Simulation summary

| compound | symmetry | case | theory | remark | result |
|---|---|---|---|---|---|
| Al(CH₃)₂Cl adsorbed on the CH₃-precovered (7.8 nm⁻²), Al/Ir-terminated IrAl(110) surface | - | in-plane cell area 1.02 nm² | rev-vdW-DF2 | - | intra-adsorbate Al–C bond length 1.96 Å; intra-adsorbate Al–Cl bond length 2.17 Å |
| α-cristobalite SiO2(101) with 4.9 single silanols per nm² | - | band of the Si-O stretch of OH bonded to Si (mixed with the motion of the slab's own bonds; 4 modes per cell) at the reacting site after the step O-HfCl3* + glycol → O-HfCl2(OCH2CH2OH)* + HCl (earlier: HfCl4 binds at O-H and loses Cl as HCl), 1.6 nm² cell | r2SCAN+rVV10 | not checked against measurements; the product may have lower forms | I_IR per cell (E ⊥ surface) 80 km/mol |
| interstitial F in amorphous Ga-Zn oxide (Ga:Zn = 1:1) | - | at a site where it rests at charge -1 as a fluoride ion, with F bonded to Ga at 1.85 Å, Zn at 2.06 Å, Fermi level at the conduction band minimum, against ½F2 | DD-PBE0 | a learned potential made the glass; not checked against measurements; one site in one model | E_f (q = -1) -4.11 eV |
| In3AlAs4 | P-43m | Bi on Al's site, an ordered alloy | HSE06 hybrid DFT | - | photoluminescence linewidth at 300 K for recombination of a valence-band hole with the defect in charge state 0 0.19 eV |
| alpha-Al₂O₃ | #167 | (La_Al–C_O) defect complex, charge +1, spin 1/2, about C1 symmetry, nucleus: Al with 6 O at 1.83 to 2.03 Å, 2.53 Å from the atom with the most spin | DD-PBE0 on HSE06 geometries | this charge is never the stable one | Voronoi atomic spin population ρ 0.005 electrons |
| gas-phase abstraction Al(CH3CH(CH3)O)(CH3)2 + Br → Al(CH3CH(CH3)O)(CH2)(CH3) + HBr | - | - | ωB97M-V//ωB97X-D3(BJ) | this method missed its lab check on activation energies; the saddle lies below the separated products | ΔH‡ (298 K, doublet path, vs. separated reactants) 38.0 kJ/mol |
| the gas-phase dissociation InCl(NEt2) → InCl + NEt2 | - | - | CCSD(T)//ωB97X-D3(BJ) | not checked against measurements | BDE(0 K) 0.53 eV |
| GaN | - | Ru_Ga, charge 0, spin 1/2, about Cs symmetry, nucleus: Ga with 4 N at 1.91 to 1.95 Å, 3.25 Å from the atom with the most spin, mean of 2 alike | HSE06 hybrid DFT | - | ⁶⁹Ga quadrupolar coupling constant C_Q -5.00 MHz; EFG asymmetry parameter η 0.43; Voronoi atomic spin population ρ 0.013 electrons; s-projected spin magnetization within the atom's PAW sphere 0.001 electrons; local p-channel spin population (PAW-sphere projection) 0.002 electrons; atomic d spin population ρ_d (PAW sphere) 0.005 electrons |
| amorphous indium-zinc oxide (1:2 In:Zn) | - | Zn atom (bonded to 4 O; 2.81 Å from the defect) at interstitial H (charge -1; as H on metal; nearest metals Zn at 1.6 Å, Zn at 1.7 Å, In at 2.8 Å, Zn at 2.8 Å and Zn at 3.3 Å) | LAK on r2SCAN geometries | such values missed their lab check; a learned potential made the glass; usually not the lowest form at this charge | electric quadrupole interaction constant C_Q(⁶⁷Zn) -20.1 MHz |
| β-Si₃N₄(0001) surface with 6.0 OH and 6.0 NH groups per nm² | - | C atom (in C2H5Zn; bonded to 2 H, C and Zn) of the adsorbed product of the step O-H* + ZnEt2 → O-ZnEt* + C2H6, at a coverage of 0.67/nm² | PBEsol ΔSCF on r2SCAN+rVV10 geometries | not checked against measurements; the surface is metastable, as it has a lower form; the product may have lower forms | C 1s CLS relative to C bonded to 2 H, C and Zn in gas-phase DEZ 0.18 eV |
| elementary step Ru(acac)2(CO)₂(ads) → Ru(acac)(CO)₂(ads) + acac(ads) on CH₃-precovered Ru(0001) (5.0 CH₃/nm²) | - | 1.59 nm² cell, acac: acetylacetonate | harmonic transition-state theory on optB88-vdW//rev-vdW-DF2 | the same calculation in rev-vdW-DF2 missed its lab check on clean surfaces' barriers; any barrier to entering the layer is left out; may be too fast, as any rise to the separated fragments isn't counted | log₁₀ of the reaction probability per gas-surface collision at 300 °C, without blocking by the layer -3.9 |
| the reaction CH3OH* → CH3* + OH* on Si/Ti-terminated C54-TiSi2(131) (axes a < b < c) | - | - | rev-vdW-DF2 | - | stretched C-O bond length in the TS geometry (bond breaking) 2.15 Å; absolute value of the transition-state imaginary frequency, frozen slab 392 1/cm; net QTAIM charge on the adsorbate in the transition state -0.36 e; E_ZPE(TS) − E_ZPE(IS) -0.19 eV |
| a vacancy of O at the 180° domain wall on (010) in polar orthorhombic (Pca21) HfO2 | - | with the tetragonal pattern kept and the polar layers in register, at -1% biaxial strain across the polar axis, charge 0, defect at (0.25, 0.75, 0.25) of the non-polar parent's cell, 3-fold O site, one defect per 53 Å² of wall | r2SCAN+rVV10 | not checked against measurements | energy of attraction between the defect and the domain wall (negative if they repel) 0.070 eV; absolute energy difference between the two domains 0.000 eV |
| CO/θ-CuAl₂(101) (Al/Cu-terminated) | - | in-plane cell area 1.41 nm² | rev-vdW-DF2 | the surface itself rearranges; at best metastable in rev-vdW-DF2 | WF at 14.9 per nm² 4.76 eV; Δq_Bader per adsorbate (mean, negative for electron gain) at 14.9 nm⁻² -1.02 e |
| zinc-blende GaAs | F-43m | O on As's site next to Si on As's site, charge -1, spin 1/2, about C1 symmetry, nucleus: Ga with 4 As at 2.45 to 2.46 Å, 4.05 Å from the atom with the most spin, the higher in isotropic coupling's size of 2 such | PBEsol on HSE06 geometries | this charge is never the stable one; the isotropic part lacks core polarization | gallium-69 contact hyperfine constant 139 MHz; dipolar hyperfine coupling T(⁶⁹Ga) (A∥ = A_iso + 2T) 4.84 MHz |
| amorphous In-Ga-Zn oxide (In:Ga:Zn = 5:1:3) | - | random O atom, defect-free | r2SCAN with a full core hole | such values missed their lab check; a learned potential made the glass | onset energy E_onset of the O K absorption edge at 0.25 Mb (average of 48 site values, 1 eV broadening, calibrated against the measured ZnO peak) 531.77 eV; O K-edge onset (σ = 0.25 Mb, 1 eV broadening, calibrated to expt. ZnO peak, min. of 48 sites) 530.94 eV; highest O K-edge XAS onset energy among 48 sites (at a cross section of 0.25 Mb, broadened by 1 eV, aligned to the experimental ZnO peak) 533.12 eV; standard deviation (1σ) of the O K-edge absorption onset over 48 sites 0.45 eV; mean O K-edge absorption threshold energy over the 6 sites coordinated to 2 In and 1 Ga (defined at 0.25 Mb, 1 eV broadening, energy axis calibrated on the measured ZnO peak) 531.94 eV |
| bare rutile SnO2(110) | - | reaction Sn* + 2 B(CH3)3(g) → [2 B in Sn's place, with 2 CH3 adsorbed]* + Sn(CH3)4(g) at a top Sn atom (originally bonded to 5 O), 1.29 nm² cell | ωB97M-V//r2SCAN+rVV10 | not checked against measurements; a state may be metastable; sensitive to the slab's thickness | reaction energy of the conversion -3.76 eV |
| diamond (C) | - | Co_C, charge 0, spin 1/2, about C2v symmetry, nucleus: Co with 4 C at 1.73 to 1.75 Å, part of the defect and with the most spin | DD-PBE0 on HSE06 geometries | - | Voronoi atomic spin population ρ 0.533 electrons |
| cubic NiAl | #221 | Sc dissolved, chemical potentials bounded by the elemental phases or spontaneous vacancy formation, competing compounds not considered | RPBE on r2SCAN geometries | the same calculation in r2SCAN missed its lab check; this route is in doubt | Ni-rich equilibrium activation enthalpy of diffusion via V_Ni, with its most stable site as the zero of energy 6.05 eV; Ni-rich equilibrium activation enthalpy of diffusion via V_Al, with its most stable site as the zero of energy 2.36 eV; Al-rich equilibrium activation enthalpy of diffusion via V_Ni, with its most stable site as the zero of energy 2.93 eV; Al-rich equilibrium activation enthalpy of diffusion via V_Al, with its most stable site as the zero of energy 3.40 eV |
| baddeleyite (ZrO₂) | - | (Si_Zr–Hf_Zr) defect complex, charge -1, spin 1/2, about C1 symmetry, nucleus: Si with 3 O at 1.66 to 1.69 Å, part of the defect and with the most spin | HSE06 hybrid DFT | the isotropic part lacks core polarization | isotropic hyperfine constant a(²⁹Si) -1639 MHz; silicon-29 dipolar hyperfine coupling constant (A∥ − A_iso)/2 -60.6 MHz |
| bare cubic TaN(100), distorted | - | C atom (bonded to 2 H and 2 C; 2.9 Å above the adsorbate-free surface's top heavy atom) of intact adsorbed Ru(EtCp)2, coverage 0.65 per nm² | RPBE ΔSCF on r2SCAN+rVV10 geometries | not checked against measurements; the thin slab distorts; the surface is metastable, as it has a lower form; a lower magnetic state wasn't used; partly dissociated, with a bond stretched by over 18%; the slab is probably too thin, so it may be 0.4 eV off; a bond of the surface opens | core-level C 1s binding-energy shift (relative to C bonded to 2 H and 2 C in gaseous Ru(EtCp)2, after adding the adsorbate-free surface's work function) -1.71 eV |
| bare bixbyite Y₂O₃(111) slab | - | etch step *OH + *OH → *O + H2O(g) (H2O forming from OH and a neighbouring OH; once the site has reacted with 2 HBr), simulation cell of 1.94 nm² | RPBE//r2SCAN+rVV10 | not checked against measurements; the initial surface may have a lower form | net energy change of the reaction ending in isolated products 2.72 eV; ΔE to the adsorbed products, before desorption 1.88 eV |
| bond-breaking step CH₃OH* → CH₂OH* + hydrogen adatom on iridium (111) with a preadsorbed PF₃ density of 2.9 nm⁻² | - | in-plane cell area 1.03 nm² | optB88-vdW//rev-vdW-DF2 | the same calculation in rev-vdW-DF2 missed its lab check on clean surfaces' barriers | activation energy from the adsorbed reactant 0.85 eV; reverse E_a relative to isolated adsorbed products 0.99 eV; ΔE_TS relative to the clean surface (gas-phase reference for both) -0.06 eV |
| dimerized Si₀.₅Ge₀.₅(100)-(2×1) with all dimer atoms singly capped by hydrogen | - | etch step H(g) → H (on the site's neighbour Ge), with the surface's Ge-Ge parted (the first reaction of H• near the Ge-Ge back bond of (*Ge)(*Si)(*SiH)GeH), near the site: one Ge that starts bonded to Si at 2.38, Ge at 2.44, Ge at 2.44 and Ge at 2.46 Å, 1.22 nm² cell | r2SCAN+rVV10 | its k-points omit Γ, so the gap may be too wide; one random arrangement of the alloy | slab valence band maximum (VBM) including surface states, relative to vacuum, before reaction -5.06 eV; slab conduction band minimum (CBM) including surface states, relative to vacuum, before reaction -3.38 eV |
| cubic AlAs | #216 | As recoil, PKA coordinated by 4 Al, 144-atom supercell, 0 K, recoil direction [0.32 -0.48 1], 26° from the direction to a bonded neighbor, impact parameter 1.1 Å with the Al atom 2.2 Å ahead | r2SCAN molecular dynamics | not checked against measurements | stored energy E_stored of the relaxed displacement damage from a primary knock-on atom of 18.8 eV 5.43 eV; stored energy E_stored of the relaxed displacement damage from a primary knock-on atom of 20.6 eV 5.43 eV |
| gas-phase abstraction Rh(EtCp)(CO)2 + F → Rh(cyclo[C(CHCH3)CHCHCHCH])(CO)2 + HF | - | - | ωB97X-D3(BJ) | - | Rh Hirshfeld charge (first product) 0.21 e; F-H bond length in the second product (bond formed by the reaction) 0.93 Å; MBO of the newly formed F–H bond in product 2 0.97; charge on the fluorine centre in the second product by Hirshfeld partitioning -0.22 e |
| organosilica glass (SiCOH) with equimolar CH3 and Si (model composition Si₂₂C₂₂O₃₃H₆₆) | - | reaction Si-CH3 + HBr → Si-Br + CH4 of one molecule with one Si-CH3 bond, one representative site, d(Si–C) = 1.84 Å, attacked Si bound to 3 O + 1 C, leaving C to 3 H + 1 Si, ∠Si–C–X = 109°, 112°, 112° | r2SCAN on r2SCAN+rVV10 geometries | not checked against measurements; the glass is a bond-switching model | energy of the molecular precursor state relative to the gas-phase molecule plus the empty glass -0.23 eV |
| zirconium adatom on molybdenum (211) | - | - | RPBE | the same calculation in r2SCAN+rVV10 missed its lab check on metal adatoms | energy of adsorption from the free atom (negative for stable adsorption) -6.057 eV |
| wurtzite Ga₀.₆₇Sc₀.₃₃N(0001) film sandwiched between two W(110) electrodes under short-circuit boundary conditions | - | 8 cation planes thick, ordered alloy with zigzag chains of the rarer cation, bcc W strained to fit the film, single domain, planes counted from the interface that the polarization points away from | r2SCAN+rVV10 | not checked against measurements; an interface reacted | avg. cation Bader charge, cation plane no. 7 1.69 e; avg. cation Bader charge, cation plane no. 8 1.34 e |
| wurtzite AlN with Ca on 8.33% of the cation sites and Hf on 8.33% of the cation sites | - | (0001) film at -1% biaxial strain, one quasi-random Al40Ca4Hf4N48 cell, lowest unconstrained path found for polarization reversal in 48 formula units | DFT (PBEsol) | not checked against measurements | energy barrier to polarisation reversal, ΔE_b 72.5 meV per formula unit |
| amorphous In-Ga oxide (In:Ga = 1:2) | - | O atom (bonded to 1 In and 2 Ga; 3.33 Å from the defect) at an O vacancy (charge 0; the missing O was bonded to 2 In and 1 Ga; nearest metals In at 1.8 Å, Ga at 1.8 Å, In at 2.5 Å, Ga at 3.6 Å and Ga at 3.6 Å) | LAK on r2SCAN geometries | such values missed their lab check; a learned potential made the glass | nuclear quadrupole coupling constant C_Q of ¹⁷O 4.71 MHz |
| gas-phase dissociative ionization e⁻ + MgPhCl → MgCl + Ph⁺ + 2 e⁻ | - | - | r2SCAN-D4//ωB97X-D3(BJ) | not checked against measurements | E_th (thermochemical, 0 K) 11.01 eV |